Calculated properties

| Crystal | System | Method | Remark | Initial-state contribution to the O 1s binding energy shift from the average over O atoms in the defect-free film [eV] | Initial-state O 1s core-level shift (CLS) from the same atom's binding energy in the pristine structure [eV] |
|---|---|---|---|---|---|
| amorphous indium gallium zinc oxide with an atomic ratio of In:Ga:Zn = 2:1:2 | O atom (bonded to 3 In; 2.63 Å from the defect) at an O vacancy with one H 2.1 Å away (charge -1; as H on metal; the missing O was bonded to 3 In and 1 Zn; the metals nearest to the vacant site are Zn at 1.7 Å, In at 1.7 Å, In at 2.1 Å, In at 2.6 Å and Zn at 3.6 Å) | r²SCAN | not checked against measurements; a learned potential made the glass; it may ionize in a larger cell; metals trap two of the electrons, and in HSE06 such forms are almost never as stable as charge +1; without the cell's charged background, about 0.2 eV higher per unit of positive charge; with the core hole its sign may differ | -0.60 | -0.01 |
| amorphous In-Ga-Zn oxide (In:Ga:Zn = 1:3:6) | O atom (bonded to 2 Ga and 1 Zn; 2.91 Å from the defect) at an O vacancy holding two H (charge +2; as one H on metal and a hydroxyl; the missing O was bonded to 1 Ga and 3 Zn; nearest metals Ga at 1.6 Å, Zn at 2.1 Å, Zn at 2.1 Å, Zn at 2.6 Å and In at 3.4 Å) | r²SCAN | not checked against measurements; a learned potential made the glass; without the cell's charged background, about 0.2 eV higher per unit of positive charge; with the core hole its sign may differ | 0.13 | 0.28 |
| a-In-Zn-O (cation ratio In:Zn = 1:2) | O atom (bonded to 1 In and 3 Zn; 3.34 Å from the defect) at an O vacancy holding two H (charge +2; as one H on metal and a hydroxyl; the missing O was bonded to 2 In and 1 Zn; nearest metals Zn at 1.9 Å, In at 2.0 Å, In at 2.0 Å, In at 3.2 Å and Zn at 3.9 Å) | r²SCAN | not checked against measurements; a learned potential made the glass; without the cell's charged background, about 0.2 eV higher per unit of positive charge; with the core hole its sign may differ | 0.48 | 0.28 |
| amorphous indium gallium zinc oxide with an atomic ratio of In:Ga:Zn = 1:2:1 | O atom (bonded to 2 In and 2 Ga; to 2 In and 1 Ga without the defect; 3.05 Å from the defect) at an O vacancy with two H 2.2 and 4.7 Å away (charge +2; as one H on metal and a hydroxyl; the missing O was bonded to 2 In, 1 Ga and 1 Zn; the metals nearest to the vacant site are Zn at 2.0 Å, Ga at 2.1 Å, In at 2.5 Å, In at 2.9 Å and Ga at 3.2 Å) | r²SCAN | not checked against measurements; a learned potential made the glass; without the cell's charged background, about 0.2 eV higher per unit of positive charge; with the core hole its sign may differ | 0.12 | 0.51 |
| a-Ga-Zn-O (cation ratio Ga:Zn = 1:5) | O atom (bonded to 1 Ga and 2 Zn; 3.14 Å from the defect) at an O vacancy holding one H (charge -1; as H on metal; the missing O was bonded to 4 Zn; nearest metals Zn at 1.9 Å, Zn at 2.0 Å, Zn at 2.1 Å, Zn at 2.2 Å and Zn at 3.4 Å) | r²SCAN | not checked against measurements; a learned potential made the glass; it may ionize in a larger cell; metals trap two of the electrons, and in HSE06 such forms are almost never as stable as charge +1; without the cell's charged background, about 0.2 eV higher per unit of positive charge; with the core hole its sign may differ | -0.37 | 0.01 |
| amorphous indium gallium zinc oxide with an atomic ratio of In:Ga:Zn = 3:1:2 | O atom (neighbours Ga at 1.83 Å (which has 4 O), In at 2.11 Å (5 O), Zn at 2.18 Å (4 O), In at 2.33 Å (6 O); 1.65 Å from the defect) at an O vacancy (charge +2; the missing O was bonded to 1 In, 2 Ga and 1 Zn; nearest metals Zn at 2.2 Å, Ga at 2.3 Å, Ga at 2.4 Å, In at 2.5 Å and Zn at 3.4 Å) | r²SCAN | not checked against measurements; a learned potential made the glass; without the cell's charged background, about 0.2 eV higher per unit of positive charge; with the core hole its sign may differ | 0.65 | 0.92 |
| amorphous In-Zn oxide (In:Zn = 5:1) | O atom (bonded to 4 In; 3.62 Å from the defect) at interstitial H (charge -1; as a hydroxyl; nearest metals In at 2.6 Å, In at 2.8 Å, In at 2.8 Å, In at 2.8 Å and In at 2.8 Å) | r²SCAN | not checked against measurements; a learned potential made the glass; it may ionize in a larger cell; metals trap two of the electrons, and in HSE06 such forms are almost never as stable as charge +1; includes a lasting rearrangement of the glass; without the cell's charged background, about 0.2 eV higher per unit of positive charge; with the core hole its sign may differ | -0.32 | -0.34 |
| amorphous In-Ga oxide (In:Ga = 3:1) | O atom (of a hydroxyl; neighbours In at 2.25 Å (which has 6 O), In at 2.25 Å (6 O), In at 2.63 Å (6 O); H at 0.972 Å; 0.97 Å from the defect) at interstitial H (charge +1; as a hydroxyl; nearest metals Ga at 2.5 Å, In at 2.5 Å, In at 2.6 Å, In at 2.6 Å and In at 3.1 Å) | r²SCAN | not checked against measurements; a learned potential made the glass; without the cell's charged background, about 0.2 eV higher per unit of positive charge; with the core hole its sign may differ | 0.87 | 1.28 |
| amorphous In-Ga oxide (In:Ga = 1:5) | O atom (bonded to 3 Ga; 3.23 Å from the defect) at an O vacancy (charge +2; the missing O was bonded to 1 In and 2 Ga; nearest metals Ga at 2.2 Å, In at 2.3 Å, Ga at 2.7 Å, Ga at 2.9 Å and Ga at 3.3 Å) | r²SCAN | not checked against measurements; a learned potential made the glass; without the cell's charged background, about 0.2 eV higher per unit of positive charge; with the core hole its sign may differ | 0.44 | 0.47 |
| a-In-Ga-O (cation ratio In:Ga = 1:1) | O atom (bonded to 2 In and 1 Ga; 2.80 Å from the defect) at an O vacancy with one H 4.3 Å away (charge -1; as H on metal; the missing O was bonded to 1 In and 2 Ga; the metals nearest to the vacant site are Ga at 1.6 Å, Ga at 1.7 Å, In at 1.8 Å, Ga at 2.7 Å and Ga at 4.2 Å) | r²SCAN | not checked against measurements; a learned potential made the glass; metals trap two of the electrons, and in HSE06 such forms are almost never as stable as charge +1; without the cell's charged background, about 0.2 eV higher per unit of positive charge; with the core hole its sign may differ | -0.14 | -0.04 |
| melt-quenched amorphous InGaZnO4 (quench rate 3 K/ps) | O atom (bonded to 1 In, 1 Ga and 1 Zn; 2.02 Å from the defect) at interstitial H (charge +1; as a hydroxyl; nearest metals Ga at 2.4 Å, Zn at 2.5 Å, In at 2.6 Å, In at 3.1 Å and Zn at 3.1 Å) | r²SCAN | not checked against measurements; a learned potential made the glass; without the cell's charged background, about 0.2 eV higher per unit of positive charge; with the core hole its sign may differ | 0.30 | 0.39 |
| a-In-Ga-O (cation ratio In:Ga = 1:2) | O atom (bonded to 2 In and 1 Ga; 3.49 Å from the defect) at an O vacancy holding one H (charge +1; as H on metal; the missing O was bonded to 1 In and 2 Ga; nearest metals Ga at 1.9 Å, In at 2.3 Å, Ga at 2.5 Å, Ga at 2.8 Å and Ga at 3.5 Å) | r²SCAN | not checked against measurements; a learned potential made the glass; without the cell's charged background, about 0.2 eV higher per unit of positive charge; with the core hole its sign may differ | -0.77 | 0.03 |